Simulation summary

Crystal	Space group	System	Functional	Work function [eV]
ZrPd5In4	P4/mmm	(101) surface, 9.8 Å film	HSE	4.46